At the r2SCAN+rVV10 level, hexagonal wurtzite GaN with a cation-site Be fraction of 8.33% and an anion-site O fraction of 8.33% (zero stress, one Ga44Be4N44O4 SQS supercell, coherent switching path through the planar layered-hexagonal structure) (remark: this method missed its lab check; real films switch at far lower fields) shows an Ec,int from the path's maximum slope, forward direction of 35.8 MV/cm and an Ec,int from the path's maximum slope, backward direction of 36.1 MV/cm.